Simulation summary

At the r²SCAN level, an O atom (bonded to 2 In and 2 Ga; 2.72 Å from the defect) at an O vacancy (charge +2; the missing O was bonded to 3 In; nearest metals In at 2.7 Å, In at 2.7 Å, Ga at 2.8 Å, In at 2.9 Å and In at 3.2 Å) in amorphous In-Ga-O with In:Ga = 1:1 (remark: not checked against measurements; a learned potential made the glass; without the cell's charged background, about 0.2 eV higher per unit of positive charge; with the core hole its sign may differ) shows an initial-state O 1s binding-energy shift (relative to its element's mean in the defect-free film) of 0.23 eV and an initial-state O 1s binding-energy shift (relative to the same atom without the defect) of 0.32 eV.

At the DD-PBE0 on HSE06 geometries level, an Al dopant on a Ga site next to a Mg dopant on a Ga site (AlGa–MgGa) in GaN (charge 0, spin 1/2, about C1 symmetry, nucleus: N with 3 Ga at 1.90 to 1.91 Å and 1 Mg at 2.04 Å, 3.34 Å from the atom with the most spin) (remark: may not be the lowest state of this charge; not fully relaxed; the cell is far too small for this state) shows an isotropic ¹⁴N hyperfine coupling a of 0.58 MHz, an axial ¹⁴N hyperfine coupling b (A∥ = a + 2b) of 1.64 MHz, a quadrupole coupling eQVzz/h of ¹⁴N of -1.89 MHz and a net spin on the atom (in its Voronoi cell) of 0.030 electrons.

At the RPBE//r²SCAN+rVV10 level, the reaction O-H* + Zr(NMe2)4 → O-Zr(NMe2)3* + HNMe2 (first ligand exchange) on amorphous SiO₂ with 4.1 × 10¹⁴ OH groups/cm² (lateral cell size 1.45 nm²) (remark: r2SCAN+rVV10 missed its lab check on barriers; a higher saddle may lie on the way; a lower path may exist; one patch of a glass that a learned potential made; other bonds change too; the saddle covers only a later part of the step) shows an activation barrier (from the start of the path) of 0.40 eV, a transition-state energy (relative to the separated reactants) of -0.24 eV and an overall barrier (largest rise from any state to a later one, desorption included) of 0.92 eV.

According to TASK on r²SCAN+rVV10 geometries, 2H-MoTe2 (P63/mmc) with Sb on 1% of the Te sites (2.6×10²⁰ cm⁻³) (bulk layered crystal, periodic array of neutral dopants, at the undoped r2SCAN+rVV10 lattice, no spin-orbit coupling) (remark: not checked against measurements) has a number of free holes per dopant of 1.

At the HSE level, V_C near the interface of SiO₂ on the 4H polytype of SiC, (11̄00) face (in 4H-SiC at 0.2 Å from interface 1, a (1O, 3Si)-coordinated site) (remark: one site in one model; the defect moves or rebonds away from this site) shows a net spin moment (charge state +2) of 0.00 μB and a shortest distance across the vacancy, O-Si (charge state +2) of 1.82 Å.

According to HISS, Si on Y's site in cubic Y2O3 in Ia-3 (on the Y site with 6 O neighbours at a mean 2.28 Å, net spin 0 μB at charge -1 and 1 μB at charge -2, in a metastable form at charge -1) (remark: it has rearranged away from the named sites; such values missed their lab check) has a relaxation energy (charge -1, from the geometry of charge -2) of 1.12 eV, a Huang Rhys factor (charge -1, from the geometry of charge -2) of 28, an effective phonon energy (charge -1, along the -1/-2 configuration coordinate) of 34 meV, a relaxation energy (charge -2, from the geometry of charge -1) of 1.13 eV, a Huang Rhys factor (charge -2, from the geometry of charge -1) of 28 and an effective phonon energy (charge -2, along the -1/-2 configuration coordinate) of 34 meV.

At the optB86b-vdW on r²SCAN geometries level, Li diffusion by exchange with a vacancy in cubic AlOs in Pm3̄m (replacing aluminum, with an aluminum-site vacancy as its partner) (remark: not checked against measurements; a lower, disordered structure isn't counted; a lower path may be missing; activation energies built on it missed their lab check) shows a migration barrier (in all three dimensions) of 3.20 eV and a top of the highest hop in which the guest moves (above the lowest guest-vacancy pair) of 3.20 eV.

At the rev-vdW-DF2 level, a bilayer of H-MoSeTe (Te-Mo-Se from the bottom) on H-MoSeTe (Se-Mo-Te from the bottom) in AbA BcB stacking (stacking sequence read from the bottom up, capital letters denote anions) (remark: not checked against measurements) shows a valence band maximum relative to the vacuum above of -5.714 eV and a conduction band minimum relative to the vacuum above of -4.564 eV.

At the harmonic transition-state theory on rev-vdW-DF2 level, the bond scission step Si₃H₈* → SiH₃SiH₂SiH₂* + H* on the Ni/Si-terminated (111) facet of NiSi at an initial coverage of 6.9 Cl* per nm² (lateral cell area: 1.16 nm²) (remark: this method missed its lab check on clean surfaces' barriers; an adsorbed state may be short-lived) shows a log10 of the forward rate constant in s⁻¹ (200 °C) of 10.2, a log10 of the forward rate constant in s⁻¹ (300 °C) of 10.7 and a log10 of the forward rate constant in s⁻¹ (400 °C) of 11.0.

According to optB88-vdW//rev-vdW-DF2, the reaction Ru(cymene)(chd)* + O* → Ru(cyclo[C(C(CH3)2)CHCHC(CH3)CHCH])(chd)* + OH* on Ru(0001) precovered with 7.5 O per nm² (1.59 nm² cell, chd: 1,3-cyclohexadiene, cymene: p-cymene) (remark: the same calculation in rev-vdW-DF2 missed its lab check on clean surfaces' barriers; includes a transfer of charge that depends on the cell, and is probably overstated) has an activation barrier from the separately adsorbed reactants of 0.90 eV.

At the rev-vdW-DF2 with HSE06 band edges level, a Bi dopant on a Te site (BiTe) in ZnTe (chemical potentials referenced to the elemental phases) (remark: not checked against measurements) shows a formation energy with Fermi level in mid gap of 1.53 eV and a most stable charge with Fermi level in mid gap of -1 e.

According to r²SCAN+rVV10, the reaction Si-O + H2S → Si-SH + H-O of one molecule with one Si-O bond in OSG network (SiCOH) of composition Si₃₂C₁₆O₄₈H₃₂ whose bridging units are 25% CH₂ (single typical site: bond length 1.63 Å, Si under attack with 4 O neighbors, departing O with 2 Si neighbors and a bond angle of 144°) (remark: not checked against measurements; the glass is a bond-switching model) has an energy of the molecule beside the bond before it reacts (relative to the free gas and the empty glass) of -0.48 eV.